With MACE-MPA-0 (machine-learned potential), we obtain for In₄GeO₈ (C2/m, no. 12) a Hill-averaged shear modulus GH of 40.74 GPa, an isotropic Young's modulus in the Voigt–Reuss–Hill (VRH) scheme of 103.8 GPa, a Poisson's ratio (Hill) of 0.274, a polycrystalline longitudinal sound velocity of 4.684 km/s, a transverse elastic wave velocity in the polycrystal of 2.614 km/s and a ΘD (elastic) of 358.3 K.
With SCAN, we obtain for Y₄GaN₅ (R3m, no. 160) a conduction-band effective mass of 0.23 m0.